Simulation summary

| crystal | symmetry | case | functional | remark | result |
|---|---|---|---|---|---|
| Pd/Si-terminated Fe2P-type Pd2Si(0001) with one adsorbed F atom per cell | - | cut with its top layer 1.75 Å above the next (Pd/Si) layer, termination variant 1, 145 Å² surface cell | PBEsol + Boltzmann transport | the same calculation in r2SCAN missed its lab check on pure metals | drift-momentum loss fraction 1 − p on electron scattering (specular = 0) 0.182; surface-scattering contribution to the resistivity–thickness product per surface, thick-film limit 9.45 μΩ cm nm; effective diffuse-scattering area per defect 17.6 Å²; increase in ρt over the clean surface, normalized to 1 defect per nm² 9.09 μΩ cm nm |
| the aqueous cleavage of the Si-Si bond of SiH2(OH)-SiH3 (a cluster model of silicon) by HF2⁻ | - | 3 further explicit waters, etchant at 1 mol/L, associative path | ωB97M-V/C-PCM//B3LYP-D4 | this method missed its lab check; the change with temperature is unreliable | log10(k_Eyring/s⁻¹) per bond at 80 °C with 1 mol/L etchant 2.7 |
| clean (110) surface of tungsten | - | reaction C6H13S* → C6H12 + SH* at a full inhibitor layer of hexanethiol (bound by HexSH → C6H13S* + ½ H2; 6.1 per nm²), supercell area of 1.48 nm² | rev-vdW-DF2//r2SCAN+rVV10 | r2SCAN+rVV10 missed its lab check on layers' densities and losses; the reference surface relaxed to a lower form; the saddle may be that of another motion | E_a 1.74 eV |
| the aqueous equilibrium [Zn(C2O4)(H2O)4] ⇌ [Zn(C2O4)(OH)(H2O)2]⁻ + H2O + H⁺ | - | ligand, in any protonation state: oxalate | ωB97M-V/SMD//B3LYP-D4 with 12 explicit outer waters | this method missed its lab check; the method's mean absolute error on like measurements is 1.6 log units | pK_a at 25 °C 9.4; standard Gibbs free energy change for the reaction at 25 °C 53.6 kJ/mol |
| *Co(PF₃) → *Co + *PF₃ on CoSi(100), Co/Si-terminated | - | - | harmonic transition-state theory on r2SCAN+rVV10//rev-vdW-DF2 | the same calculation in rev-vdW-DF2 missed its lab check on barriers; the energy of spin polarization is rev-vdW-DF2's; may be too high, as its change with spin is borrowed; the slab's lower magnetic state isn't used | log10 k_f(200 °C) in s⁻¹ 5.8; log10 k_f(300 °C) in s⁻¹ 7.0; log10 k_f(400 °C) in s⁻¹ 7.9; log10 of the reverse reaction rate per site in s⁻¹ at unit coverages and 300 °C 8.1 |
| amorphous InGaZnO₄ with a low mass density of 4.75 g cm⁻³ | - | In atom (bonded to 6 O; to 5 O without the defect; 2.81 Å from the defect) at interstitial H (charge +1; as a hydroxyl; nearest metals Zn at 2.4 Å, Ga at 2.5 Å, Ga at 2.6 Å, In at 2.8 Å and In at 3.0 Å) | HSE06 on r2SCAN geometries | such values missed their lab check, which had only other elements; a learned potential made the glass; includes a lasting rearrangement of the glass | ¹¹⁵In C_Q 252 MHz |
| amorphous In-Ga-Zn oxide (In:Ga:Zn = 5:1:6) | - | Zn atom (bonded to 4 O at 1.93 to 2.14 Å), defect-free, quenched sample 3 | DFT-r2SCAN | such values missed their lab check; a learned potential made the glass | ⁶⁷Zn quadrupolar coupling constant C_Q -17.1 MHz; EFG asymmetry parameter η 0.56 |
| organosilicate glass (SiCOH) with CH3/Si = 1 (Si₂₂C₂₂O₃₃H₆₆ model) | - | one H2O molecule, at the transition state in the bottleneck of one simulation cell, centered 1.71 Å from the nearest atom of the unperturbed glass, shortest contact H···O 1.87 Å | r2SCAN+rVV10 | the glass is a bond-switching model; a lower path may be missing | guest harm. vib. freq. (highest, glass fixed) 3780 cm-1; 2nd highest harmonic vibrational wavenumber of the guest in the rigid glass 3670 cm-1; 3rd highest harmonic frequency from the guest-only partial Hessian 1610 cm-1; guest harm. vib. freq. (4th highest, glass fixed) 590 cm-1; guest harm. vib. freq. (5th highest, glass fixed) 470 cm-1; guest harm. vib. freq. (6th highest, glass fixed) 360 cm-1 |
| Zn at the Cu(111)/3C-SiC(111) coincidence interface with Si-terminated SiC | - | 0.72 nm² of interface per solute atom, surface cell ratio 13:9, relative rotation 13.9°, residual SiC strain -1.4% / -1.4% | DFT-PBEsol | not checked against measurements; an idealized interface, with no sites tried inside the SiC | impurity segregation energy from substitutional solution in bulk copper, energetically most favourable site (negative if bound) 0.00 eV |
| silicon-I | - | Se–N defect pair (Se_Si–Nᵢ), q = +1, point group Cs | DFT-r2SCAN | - | average distance between the defect N and its 3 neighbouring Si atoms in a supercell of 64 lattice sites sampled at a single k-point 1.733 Å; net μ_spin 0 μ_B |
| CCC(C)CCHCO on the (101̄1) surface of ruthenium | - | - | r2SCAN+rVV10//rev-vdW-DF2 | the same calculation in rev-vdW-DF2 missed its lab check | E_form (ref. CH₄(g), H₂O(g), H₂(g)) 9.31 eV |
| amorphous In-Ga-O with In:Ga = 1:5 | - | O atom (neighbours Ga at 1.87 Å (which has 4 O), Ga at 1.87 Å (5 O), Ga at 1.99 Å (4 O); 2.54 Å from the defect) at interstitial H (charge -1; as H on metal; nearest metals Ga at 1.6 Å, In at 2.5 Å, Ga at 3.0 Å, Ga at 3.2 Å and Ga at 3.5 Å) | DFT-r2SCAN | such values missed their lab check; a learned potential made the glass; usually not the lowest form at this charge | C_Q (e²qQ/h) of ¹⁷O 5.64 MHz; EFG asymmetry parameter η 0.18 |
| hydrogenated amorphous silicon carbonitride (SiCN:H) with 39% H (modelled as Si36N22C28H54) | - | one CO molecule, at one cell's bottleneck, centred 2.1 Å from the nearest atom of the undisturbed glass, closest contact O to H 2.32 Å, at the transition state | r2SCAN+rVV10 | the glass is a bond-switching model; for the intact gas, which may also react with the glass | total Bader charge of the molecule -0.04 e; molecular bond length 1.139 Å; max. atomic displ. (host atoms) 0.83 Å; host strain energy 0.16 eV |
| gaseous Al(MeCp)Cl2 | - | - | PBE0-D3(BJ) | - | molecular dipole moment 4.25 D; highest occupied molecular orbital energy -7.27 eV; calculated energy gap between the HOMO and LUMO 6.41 eV; ZPE 303.1 kJ/mol; S° at 298 K 415 J/(mol K) |
| Si-site-doped SiGe (F-43m) with 8.7×10²⁰ N atoms per cm³ (3.7% of that sublattice) | - | ordered alloy supercell, periodic charge-neutral doping, pristine r2SCAN lattice constants, SOC not included | DFT-r2SCAN | not checked against measurements | calculated doped-minus-undoped band gap difference using the host-like band edges 0.034 eV |
| amorphous In-Ga-Zn-O (In:Ga:Zn = 1:1:2) | - | O atom (bonded to 1 In and 2 Ga; 2.79 Å from the defect) at an O vacancy (charge 0; the missing O was bonded to 2 Ga and 1 Zn; nearest metals Ga at 1.5 Å, Ga at 1.8 Å, Ga at 3.2 Å, Zn at 3.3 Å and Zn at 3.4 Å) | LAK on r2SCAN geometries | such values missed their lab check; a learned potential made the glass; includes a lasting rearrangement of the glass | C_Q (e²qQ/h) of ¹⁷O 5.69 MHz |
| monoclinic gallium oxide | - | Te incorporated on the O sublattice, O site in a shell of 3 Ga, mean radius 1.91 Å, charge states +4 and +3 with net moments of 0 μB and 1 μB respectively | DFT-HSE06 | the same atoms are lower as another defect; a lower electronic state was found; one charge is never the lowest (negative U); such energies were too low in their lab check | optical ionization energy (vertical) for electron detrapping from charge +3 4.14 eV |
| bixbyite In2O3 | Ia-3 | interstitial O, net spin 1 μB at charge +1 and 0 μB at charge 0 | DFT-HSE06 | such values missed their lab check | 1D effective phonon energy ħΩ, charge +1, +1/0 CCD 32 meV; reorganization energy in charge state 0, from the optimized geometry of charge state +1 1.53 eV; Huang-Rhys parameter for charge state 0, from the relaxed geometry of charge state +1 38; 1D effective phonon energy ħΩ, charge 0, +1/0 CCD 38 meV |
| elementary step Ti(cyclo[CCHCHCHCHCH])* → Ti* + cyclo[CCHCHCHCHCH]* over Al₃Ti(110) with Al termination | - | - | optB88-vdW//rev-vdW-DF2 | the same calculation in rev-vdW-DF2 missed its lab check; the saddle has no imaginary mode on a rigid slab; the program warned about an electronic state | intrinsic activation energy of the surface step, from the adsorbed reactant 1.84 eV |
| gas-phase reaction TiCp2H2 → TiCp2H + H | - | - | PBE0-D3(BJ) | - | Ti-H bond length to the leaving ligand in the reactant 1.702 Å; total Wiberg-Mayer bond order to the dissociating ligand 0.78; compliance-based force constant of the bond that breaks 160 N/m; q_Bader(LG), reactant (LG = leaving group) -0.44 e; electronic dissociation energy to unrelaxed fragments 240 kJ/mol |
| amorphous SiO₂ with a free OH density of 1.4 nm⁻² | - | etch step (*O)3SiF + HCl(g) → (*O)2SiClF + *OH (HCl breaking the Si-O back bond), at the Si atom initially bonded to one F (1.58 Å) and three O (1.63, 1.63, 1.65 Å), 1.65 Å bond cleaved, 1.45 nm² surface cell | r2SCAN+rVV10 | one patch of a glass that a learned potential made; one site of one small amorphous model; other bonds change too; the surface is metastable, as it has a lower form; charges from the smooth valence density | transition-state Bader charge q of the reacting silicon atom 3.18 e; transition-state Bader charge q of the reacting oxygen atom -1.53 e; transition-state Bader charge q of the reacting chlorine atom -0.67 e; transition-state Bader charge q of the reacting hydrogen atom 0.64 e |
| reaction HF* + O* → OH* + F* on Al-terminated θ-CuAl2(001) | - | - | harmonic transition-state theory on r2SCAN+rVV10//rev-vdW-DF2 | the same calculation in rev-vdW-DF2 missed its lab check on barriers | log10 of the reverse reaction rate per site in s⁻¹ at unit coverages and 300 °C -1.8 |
| step CH₃OH* + Br* → CH₃O* + HBr* on Mo(110) with a preadsorbed Br coverage of 5.3 nm⁻² | - | A = 1.12 nm² | rev-vdW-DF2 | this method missed its lab check on clean surfaces' barriers; the layer rearranges into a higher form than its reference, and a lower one may exist | energy barrier measured from the isolated adsorbed reactants 1.33 eV; transition-state energy relative to the separately adsorbed products 0.58 eV |
| beta-silicon nitride | P6₃/m | P–vacancy defect pair (P_Si–V_N), charge +1, spin 1/2, on the N site with 3 Si at a mean 1.74 Å, about C1 symmetry, nucleus: N with 1 P at 1.68 Å and 2 Si at 1.76 to 1.77 Å, 1.68 Å from the atom with the most spin | DD-PBE0 on HSE06 geometries | this charge is never the stable one | isotropic hyperfine parameter A_iso of ¹⁴N 11.4 MHz; dipolar hyperfine coupling T of ¹⁴N (A∥ = A_iso + 2T) 4.09 MHz; C_Q(¹⁴N) -2.88 MHz; local spin population from Voronoi analysis 0.071 electrons |